DFT results

Compound  Symmetry  Case  Method  Remark  Result  observed
HgF2(110)  No. 225  3.9 Å thick layer  HSE06 hybrid DFT  -  surface energy γ 0.33 J m-2  -
Al3As2Sb  No. 6  neutral antisite antimony on the arsenic sublattice (Sb_{As}) (site 3 of 4), 48-atom supercell, referenced to the pure elements  r²SCAN+D4  doubtful: it includes the strain energy of another functional's geometry  ΔE_f 0.71 eV  -
Ag3TaSSe3  R3m  -  PET-OMat-S+D3(BJ) (machine-learned potential)  -  ΔH_f -0.34 eV per atom  -
Rh3Ta(10-10)  No. 194  9.5 Å thick layer  r²SCAN+rVV10  doubtful: it includes the strain energy of another functional's geometry  surface energy γ 3.12 J m-2  -
monoclinic Y2O3  C2/m  Si substituting for O (site 3 of 5), 1 in 27  r²SCAN+D3(BJ)-ATM  -  net magnetic moment of the simulation cell (spin only) 2 μ_B; largest single-site spin moment (m_max) 0.793 μ_B  -
Sn3Ni2IrLa3  No. 157  -  optB88-vdW  -  average DOS within approximately ±0.4 eV of the Fermi level 0.529 states/eV per atom  -
Y4AsSe3  No. 221  gadolinium-on-yttrium substitution (Gd_{Y}) (next to 2 As and 4 Se), substituted fraction x = 1/16  r2SCAN meta-GGA  -  average DOS within approximately ±0.4 eV of the Fermi level 0.433 states/eV per atom; spin polarization near E_F -2.89 %; net magnetic moment of the simulation cell (spin only) 7.056 μ_B; largest single-site spin moment (m_max) 6.798 μ_B  -
SnSe2  Fdd2  -  DFT (PBEsol)  -  ΔH_f -0.27 eV per atom  SnSe2 (P-3m1): formation enthalpy -124.7 kJ/mol (298 K)
TaTiO4(010)  No. 13  16.9 Å thick layer  HSE06 hybrid DFT  doubtful  E_vac − E_CBM 3.52 eV  -
CuNiMg4  No. 124  -  DFT (PBEsol)  -  calculated energy band gap 0.00 eV  -
Al3Ta2Hf4C3  No. 15  neutral vacancy on the hafnium sublattice (V_{Hf}) (site 1 of 2), 24-site supercell  r²SCAN+SOC  -  average DOS within approximately ±0.4 eV of the Fermi level 0.385 states/eV per atom  -
V2Si2O7  C2/m  -  DFT (PBEsol)  -  average DOS within approximately ±0.4 eV of the Fermi level 0.494 states/eV per atom; spin polarization near E_F 100 %; largest single-site spin moment (m_max) 1.656 μ_B  -
RuNb8(101)  No. 139  6.1 Å thick layer  DFT (PBEsol)  -  calculated energy band gap 0.00 eV  -
MnNi6Zn  P-6m2  neutral Ni vacancy (site 2 of 2), 24-atom cell, from the pure elements  r2SCAN meta-GGA  -  ΔE_f 1.49 eV  -
HfNi2Si2  I4/mmm  Zn substituting for Si, 1 in 10  BEEF-vdW  -  average DOS within approximately ±0.4 eV of the Fermi level 0.602 states/eV per atom  -
Fe4RuZr5(110)  No. 123  4.5 Å thick layer  HSE06 hybrid DFT  -  net magnetic moment μ 0.52 μB/atom  -